{"compound": "MnNi2Zn", "space_group": "Fm-3m", "system": "(110) surface, 6.0 Å film", "method": "HSE06", "magnetic moment [μB per atom]": 1.36}
{"compound": "Pt10GeSi4", "space_group": "C2/m", "method": "MS1", "remark": "doubtful: it includes the strain energy of another functional's geometry", "formation enthalpy [eV atom⁻¹]": -0.67}
{"compound": "titanium antimonide Ti₅Sb", "space_group": "No. 65", "system": "(010) surface, 19.5-Å-thick slab", "method": "r2SCAN", "D(E) averaged from about 0.2 eV below to about 0.2 eV above EF [states/eV per atom]": 1.286}
{"compound": "Ta₄InSe₄S₄", "space_group": "No. 216", "method": "PET-MAD-S 1.6 (machine-learned potential)", "bulk modulus K [GPa]": 64}
{"compound": "HfZrTi2N4", "space_group": "P4/mmm", "system": "Mo substituting for Ti, 1 in 8", "method": "optB88-vdW", "D(E) averaged from about 0.4 eV below to about 0.4 eV above EF [states/eV per atom]": 0.470}
{"compound": "CdS", "space_group": "Pmmn", "system": "(010) surface, 19.1 Å film", "method": "HSE06", "calculated energy gap [eV]": 2.37, "measured": "bulk CdS (wurtzite, P63mc): band gap 2.45 eV (direct)"}
{"compound": "hafnium aluminum phosphide Hf₄AlP", "space_group": "No. 97", "system": "point defect Ti(Hf), substituted fraction x = 1/16", "method": "r2SCAN+SOC", "remark": "doubtful: it includes the strain energy of another functional's geometry", "substitutional energy [eV]": 0.24}
{"compound": "Ta-Nb compound Ta₉Nb₂", "space_group": "No. 12", "system": "(110) surface, 8.9-Å-thick slab", "method": "r2SCAN+SOC", "E_surf [J/m²]": 2.74}
{"compound": "Be2Hf", "space_group": "P6/mmm", "system": "As substituting for Be, 1 in 24", "method": "r2SCAN", "substitutional energy [eV]": -2.32}
{"compound": "Mn-Fe-Co-Ni compound Mn₂Fe₃Co₂Ni₃", "space_group": "No. 6", "system": "neutral point defect V(Co) (next to 2 Co, 4 Fe, 4 Mn and 2 Ni), 30-site supercell", "method": "r2SCAN", "D(E) averaged from about 0.4 eV below to about 0.4 eV above EF [states/eV per atom]": 0.784, "spin polarization ratio near the Fermi energy [%]": -43.86, "total spin magnetic moment of the cell [μ_B]": 59.2, "maximum site-projected spin moment [μ_B]": 3.459}
{"compound": "Y-Fe-Sn compound YFe₄Sn₆", "system": "(001)-oriented film, roughly 9 angstroms thick, using the ordered phase's crystallographic axes", "method": "AM05", "work function φ [eV]": 4.32}
{"compound": "Hf4Zr2TiN7", "space_group": "R3m", "system": "O substituting for N (site 4 of 7), 14.3% O", "method": "HSE12s", "D(E) averaged from about 0.4 eV below to about 0.4 eV above EF [states/eV per atom]": 0.295}